Calculated properties

InAgLi$_2$Cl$_6$ in R3, Hg$_{\mathrm{In}}$, 1 in 4 | DFT (PBEsol) | substitution energy 2.72 eV
alpha-ThSi2-type LaGe2 in I41/amd | DFT (PBEsol) | density of states within about 0.4 eV of the Fermi level 0.457 states/eV per atom
MoP in P3m1, F$_{\mathrm{P}}$, 1 in 18 | PET-MAD-S 1.6 (machine-learned potential) | substitution energy 0.71 eV
HfCo$_2$Si$_2$ in I4/mmm, Li$_{\mathrm{Hf}}$, 1 in 5 | r2SCAN meta-GGA | density of states within about 0.4 eV of the Fermi level 0.431 states/eV per atom
RhMg$_4$Ca in Pmma, Ag$_{\mathrm{Mg}}$ (6-fold site), 1 in 16 | DFT (PBEsol) | substitution energy 0.00 eV
NaF$_3$ in R$\bar{3}$m, O$_{\mathrm{F}}$ (4-fold site), 1 in 24 | TM (remark: doubtful: it includes the strain energy of another functional's geometry) | substitution energy 2.22 eV
Ag$_6$P$_2$TeS$_7$ in Pm | r2SCAN meta-GGA | mean distance from S to its nearest neighbour 2.062 Å | mean distance from Te to its nearest neighbour 2.458 Å
ZrHf$_3$S$_7$Se in Pm | MS1 | calculated widest gap near the Fermi level 1.119 eV | calculated gap between filled and empty levels 1.119 eV
Al$_5$GaInP$_7$ in R3m, P$_{\mathrm{Al}}^{0}$ (site 3 of 5), 42-atom cell, from the pure elements | DFT-LDA (remark: doubtful: it includes the strain energy of another functional's geometry) | defect formation energy 2.92 eV
Bi$_2$MnTe$_4$ in P$\bar{1}$, V$_{\mathrm{Bi}}^{0}$ (7-fold site), 28-atom cell | r2SCAN+rVV10 (remark: not the ground state) | net spin moment of the cell 17 μB | largest spin moment on one atom 4.476 μB
Bi$_2$ZnLa$_6$ in P$\bar{6}$2m, (10$\bar{1}$0) face, 22.4 Å film | r2SCAN+D3(BJ) | density of states within about 0.2 eV of the Fermi level 1.427 states/eV per atom
Pd$_2$Sc$_2$Ge in C2/c | DFT (PBEsol) | bulk modulus 124 GPa
Al$_6$Ag in I4/mmm, V$_{\mathrm{Al}}^{0}$ (site 3 of 3), 35-atom cell | DFT (PBEsol) | density of states within about 0.4 eV of the Fermi level 0.344 states/eV per atom
GaCoY in P$\bar{6}$2m, (10$\bar{1}$0) face, 17.9 Å film | HSE06 hybrid DFT | calculated band gap 0.00 eV
MgRb$_2$Cl$_2$I$_2$ in I4/mmm, (100) face, 12.7 Å film | HISS+SOC | calculated smallest direct gap 4.404 eV
Co$_5$TaTi$_6$ in Immm | DFT (PBEsol) | density of states within about 0.4 eV of the Fermi level 0.960 states/eV per atom | spin polarisation near the Fermi level 8.08 % | largest spin moment on one atom 0.549 μB
GaIn$_3$Te$_2$Se$_2$ in P3m1 | rVV10 | calculated gap between filled and empty levels 0.124 eV
Ru$_2$MnTa$_3$, (110) slab, about 9 Å thick | r2SCAN meta-GGA | work function 4.67 eV
Cs2TeI4 in I4/mmm, neutral I vacancy, 28-atom cell, from the pure elements | r2SCAN meta-GGA | defect formation energy 1.71 eV
Mo$_3$Zn$_2$O$_8$ in P6$_3$mc, Au$_{\mathrm{Mo}}$, 1 in 6 | HSE06 hybrid DFT (remark: doubtful: the cells may differ in a second way, such as a distortion that only some of them made, so their differences needn't come from the stated change) | substitution energy 7.19 eV
GaAlNa$_2$P$_2$H$_2$ in Cm | PET-MAD-S 1.6+D3(BJ) (machine-learned potential) | shear modulus (Hill average) 31.55 GPa | Young's modulus (Hill average) 76.21 GPa | highest zone-centre vibration of the computed cell 1652 cm⁻¹ | energy of mixing from NaAlPH and NaGaPH in the P63mc structure 1.617 meV/atom | Poisson's ratio (Hill average) 0.208 | longitudinal speed of sound in a polycrystal 5.790 km/s
AlRh$_2$Nb in P4/mmm, (110) face, 8.1 Å film | TM | density of states within about 0.2 eV of the Fermi level 0.832 states/eV per atom
ZnSnGeO5 in C2/c | SG4 (remark: doubtful) | hole mass (harmonic mean over directions) 1.564 m_e
Ta$_3$S$_4$ in P6$_3$/m | DFT (PBEsol) | energy of formation -1.12 eV/atom